Within ωB97X-D3(BJ), the product complex of the gas-phase abstraction VOCl3 + CH3 → VOCl2 + CH3Cl (doublet) is found to have a V-Cl distance (bond that the reaction breaks) of 2.41 Å, a V-Cl Mayer bond order (bond that the reaction breaks) of 0.47, a C-Cl distance (bond that the reaction forms) of 1.79 Å and a C-Cl Mayer bond order (bond that the reaction forms) of 0.89.

Within ωB97X-D3(BJ), the post-reaction complex of the abstraction VCl4 + SiCl3 → VCl3 + SiCl4 in the gas phase (spin multiplicity 3) is found to have a V-Cl distance (bond that the reaction breaks) of 2.46 Å, a V-Cl Mayer bond order (bond that the reaction breaks) of 0.42, a Si-Cl distance (bond that the reaction forms) of 2.09 Å and a Si-Cl Mayer bond order (bond that the reaction forms) of 0.99.